CuAg7P4 (No. 215) / PET-MAD-S 1.6 (machine-learned potential) / E_form: 0.19 eV/atom
IrAgCuGa (No. 216) / optB88-vdW / E_form: -0.01 eV/atom
In4LaY (No. 216) / r2SCAN / E_form: -0.55 eV/atom
CsGeSeS2 (No. 1) / r2SCAN+D3(BJ)-ATM (remark: doubtful: it includes the strain energy of another functional's geometry) / E_form: -0.81 eV/atom
Cs3InP2 (No. 72) / PBEsol / E_form: -0.40 eV/atom
ordered Mg0.5Cd0.5PbAs2 (No. 82) / HSE06 / E_form: -0.14 eV/atom
ordered Ba0.5Sr1.5MgSbAs (No. 8) / r2SCAN / E_form: -1.19 eV/atom
LaScCu2 (No. 123) / LDA (remark: doubtful: it includes the strain energy of another functional's geometry) / E_form: -0.16 eV/atom
Sn5Ge4Pb3 (No. 8) / HSE06 / E_form: 0.17 eV/atom
LaAlTa2O8 (No. 44) / r2SCAN+D3(BJ) / E_form: -3.19 eV/atom
HfTaCN (No. 51) / PET-MAD-S 1.6 (machine-learned potential) / E_form: -1.16 eV/atom
AgLa2Y (No. 123) / r2SCAN / E_form: -0.01 eV/atom